MACE-MPA-0+D3(BJ) (machine-learned potential) gives pseudocubic Si3P4 (P-43m) (-0.75% biaxial strain in the (110) plane) an E(ε) − E(0) of 1.086 meV/atom and an average in-plane stress (σ_xx + σ_yy)/2 (tensile > 0) of -1.294 GPa.